Simulation summary

Calculations on Cd4SeSTe2 (Pm) with DFT-HSE06 (remark: doubtful: it includes the strain energy of another functional's geometry) yield an E$_{mix}$ (ref. Cd$_2$STe and Cd$_2$SeTe, both P3m1) of -0.387 meV per atom.